Calculated properties

When Hf3TaN4 (Pmm2, #25) is calculated with HSE, the calculated band gap is 0.00 eV.